{"formula": "InGaZnO₄ (amorphous)", "case": "O atom (bonded to 2 In, 1 Ga and 1 Zn at 1.88 to 2.17 Å), quenched sample no. 1, free of defects", "xc": "LAK on r2SCAN geometries", "remark": "such values missed their lab check; a learned potential made the glass; the sign means little, as η is near 1", "¹⁷O quadrupole coupling constant (C_Q) [MHz]": -1.75}
{"formula": "clean α-Al₂O₃(0001) surface", "case": "Hf atom (in Cl2Hf; bonded to 2 Cl, and to 4 O of the surface) of the adsorbed product of the step HfCl3* → HfCl2* + Cl* (earlier: HfCl4 dissociates at its bond to Cl), at a coverage of 0.73/nm²", "xc": "r2SCAN ΔSCF on r2SCAN+rVV10 geometries", "remark": "not checked against measurements; the product may have lower forms; less sure for a transition metal in a compound", "Hf 4f7/2 BE shift from Hf with 4 bonded Cl neighbors in HfCl₄ vapor [eV]": -1.71, "initial-state contribution to the hafnium 4f7/2 chemical shift from hafnium with 4 bonded chlorine neighbours in HfCl₄ vapour [eV]": -0.87, "Hf 4f7/2 BE shift due to final-state effects, referenced to Hf with 4 bonded Cl neighbors in HfCl₄ vapor [eV]": -0.84}